Simulation summary

According to r2SCAN, the point defect V_{Sb}⁰ (site 2 of 4) in orthorhombic ordered Ga₀.₈Al₀.₂P₀.₂Sb₀.₈ in Imm2, No. 44 (supercell of 30 atoms) has a mean radial shift ⟨Δr⟩ of the defect's first neighbours (negative if inward) of -0.155 Å and a maximum host-atom displacement of 0.704 Å.

According to r2SCAN, a neutral Sn-on-Ag antisite (next to 4 Ag, 4 Au and 4 Sn) in Au3Ag4Sn2 in C2/m (36-atom cell) has a mean radial shift ⟨Δr⟩ of the defect's first neighbours (negative if inward) of 0.065 Å and a maximum host-atom displacement of 0.151 Å.

According to PBEsol, the point defect V_{Mn}⁰ (next to 4 Co and 4 Mn) in cubic Mn-Co-In compound Mn₂CoIn in F4̄3m, No. 216 (supercell of 32 atoms) (remark: doubtful) has a mean radial shift ⟨Δr⟩ of the defect's first neighbours (negative if inward) of 0.021 Å and a maximum host-atom displacement of 0.029 Å.

At the r2SCAN level, the point defect V_{Fe}⁰ in tetragonal Fe-Ni compound FeNi₇ in P4/mmm, No. 123 (supercell of 32 atoms) shows a mean radial shift ⟨Δr⟩ of the defect's first neighbours (negative if inward) of -0.028 Å and a maximum host-atom displacement of 0.041 Å.

According to PBEsol, the point defect v_{O}⁰ (next to 1 Te and 2 V) in triclinic NiTe₂V₂O₁₀ in P1̄, No. 2 (supercell of 30 atoms) has a mean radial shift ⟨Δr⟩ of the defect's first neighbours (negative if inward) of -0.089 Å and a maximum host-atom displacement of 0.463 Å.

At the r2SCAN level, a neutral Al-on-La antisite in LaMnAl3 in Pm-3m (40-atom cell) shows a mean radial shift ⟨Δr⟩ of the defect's first neighbours (negative if inward) of -0.183 Å and a maximum host-atom displacement of 0.183 Å.

At the r2SCAN level, the point defect Ti_{Sn}⁰ in cubic Ba₂TiSnO₆ (barium titanium tin oxide) in Fm3̄m, No. 225 (supercell of 40 atoms) shows a mean radial shift ⟨Δr⟩ of the defect's first neighbours (negative if inward) of -0.057 Å and a maximum host-atom displacement of 0.134 Å.

According to r2SCAN, the point defect Fe_{Al}⁰ (site 2 of 2) in rhombohedral LaFeAl₂O₆ (lanthanum iron aluminum oxide) in R3, No. 146 (supercell of 40 atoms) (remark: not the ground state) has a mean radial shift ⟨Δr⟩ of the defect's first neighbours (negative if inward) of 0.076 Å and a maximum host-atom displacement of 0.099 Å.

According to r2SCAN, the point defect Na_{Sr}⁰ in monoclinic NaSr₂RuO₆ (sodium strontium ruthenium oxide) in P2₁/c, No. 14 (supercell of 40 atoms) has a mean radial shift ⟨Δr⟩ of the defect's first neighbours (negative if inward) of 0.026 Å and a maximum host-atom displacement of 0.130 Å.

At the r2SCAN+rVV10 level, the point defect V_{Te}⁰ (site 2 of 10) in monoclinic Ta₄WTe₁₀ (tantalum tungsten telluride) in Cm, No. 8 (supercell of 45 atoms) shows a mean radial shift ⟨Δr⟩ of the defect's first neighbours (negative if inward) of 0.547 Å and a maximum host-atom displacement of 1.736 Å.

At the r2SCAN level, the point defect V_{Pt}⁰ (next to 8 Pt and 4 Rh) in tetragonal Rh-Pt-Au compound RhPt₆Au in P4/mmm, No. 123 (supercell of 32 atoms) shows a mean radial shift ⟨Δr⟩ of the defect's first neighbours (negative if inward) of -0.078 Å and a maximum host-atom displacement of 0.095 Å.

According to r2SCAN, a neutral Ir vacancy (site 1 of 3) in La2Ir4CuGa3 in P-4m2 (30-atom cell) has a mean radial shift ⟨Δr⟩ of the defect's first neighbours (negative if inward) of -0.122 Å and a maximum host-atom displacement of 0.151 Å.

According to r2SCAN+D3(BJ), a neutral Sn-on-Hf antisite (site 2 of 2) in Hf2TiSnS8 in P3m1 (36-atom cell) has a mean radial shift ⟨Δr⟩ of the defect's first neighbours (negative if inward) of 0.025 Å and a maximum host-atom displacement of 0.027 Å.

According to r2SCAN, the point defect V_{Sr}⁰ (site 2 of 2) in orthorhombic Sr-Bi compound Sr₂Bi₃ in Pnna, No. 52 (supercell of 40 atoms) has a mean radial shift ⟨Δr⟩ of the defect's first neighbours (negative if inward) of -0.058 Å and a maximum host-atom displacement of 0.161 Å.

According to r2SCAN, the point defect V_{Ba}⁰ in rhombohedral BaScB₂O₆ in R3̄, No. 148 (supercell of 40 atoms) has a mean radial shift ⟨Δr⟩ of the defect's first neighbours (negative if inward) of 0.061 Å and a maximum host-atom displacement of 0.166 Å.

According to r2SCAN, the point defect V_{Mg}⁰ (next to 3 S and 1 Se) in monoclinic ordered Mg₀.₄Zn₀.₆S₀.₈Se₀.₂ in Cm, No. 8 (supercell of 30 atoms) has a mean radial shift ⟨Δr⟩ of the defect's first neighbours (negative if inward) of -0.064 Å and a maximum host-atom displacement of 0.145 Å.

At the r2SCAN level, a neutral Cd vacancy (site 1 of 3) in Cd3Zn4O7 in Cm (28-atom cell) shows a mean radial shift ⟨Δr⟩ of the defect's first neighbours (negative if inward) of 0.176 Å and a maximum host-atom displacement of 0.222 Å.

At the rVV10 level, the point defect V_{Se}⁰ (site 3 of 5) in trigonal HfSn₃S₃Se₅ in P3m1, No. 156 (supercell of 36 atoms) shows a mean radial shift ⟨Δr⟩ of the defect's first neighbours (negative if inward) of 0.045 Å and a maximum host-atom displacement of 0.636 Å.

According to r2SCAN, a neutral C vacancy (site 2 of 3) in Hf3Ta2C5 in C2/m (30-atom cell) has a mean radial shift ⟨Δr⟩ of the defect's first neighbours (negative if inward) of 0.116 Å and a maximum host-atom displacement of 0.158 Å.

At the r2SCAN level, the point defect La_{Ag}⁰ in rhombohedral La-Pd-Ag compound La₃Pd₂Ag in R3̄c, No. 167 (supercell of 24 atoms) (remark: doubtful: the result may have an error that comes from the set-up or the analysis) shows a mean radial shift ⟨Δr⟩ of the defect's first neighbours (negative if inward) of 0.005 Å.

According to r2SCAN, a neutral Ge-on-Pd antisite in Sr2Pd3Ge in R-3m (24-atom cell) has a mean radial shift ⟨Δr⟩ of the defect's first neighbours (negative if inward) of 0.013 Å and a maximum host-atom displacement of 0.119 Å.

According to r2SCAN, a neutral In vacancy (site 2 of 2) in In2Ga5PAs6 in R3m (42-atom cell) has a mean radial shift ⟨Δr⟩ of the defect's first neighbours (negative if inward) of -0.383 Å and a maximum host-atom displacement of 0.482 Å.

At the r2SCAN level, the point defect V_{In}⁰ (next to 6 In, 7 La and 1 Y) in monoclinic La-Y-In compound La₅YIn₆ in C2/m, No. 12 (supercell of 24 atoms) shows a mean radial shift ⟨Δr⟩ of the defect's first neighbours (negative if inward) of -0.048 Å and a maximum host-atom displacement of 0.167 Å.

At the r2SCAN level, the point defect V_{Ge}⁰ in hexagonal Hf₂GeSb in P6₃/mmc, No. 194 (supercell of 32 atoms) shows a mean radial shift ⟨Δr⟩ of the defect's first neighbours (negative if inward) of -0.029 Å and a maximum host-atom displacement of 0.060 Å.